Q: What does transition-state theory on r²SCAN+rVV10 give for the reaction O-H* + Si2Cl6 → O-Si(SiCl3)Cl2* + HCl (first ligand exchange; SiCl3 = trichlorosilyl) on dried amorphous SiO2, with strained, exposed Si and 1.4 free OH per nm² (cell area 1.45 nm²) (remark: this method missed its lab check on barriers; may bind too strongly, as part of the slab is held; one patch of a glass that a learned potential made)?
A: The log10 of the rate constant of crossing the barrier in s⁻¹ (from the adsorbed state, 100 °C) is -0.1, the log10 of the rate constant of crossing the barrier in s⁻¹ (from the adsorbed state, 200 °C) is 2.3, the log10 of the rate constant of crossing the barrier in s⁻¹ (from the adsorbed state, 300 °C) is 3.8 and the log10 of the rate constant of crossing the barrier in s⁻¹ (from the adsorbed state, 400 °C) is 4.9.